DFT results

FrH2Cl (Pmmn)
functional: r2SCAN+rVV10
distance to the next valence band: 0.00 eV